Simulation summary

When TiGeSi2O8 in #71 ((001) biaxial strain, ε = -1.6%) is calculated with rigid-ion Morse (force field), the volume is 8.9 Å3/atom.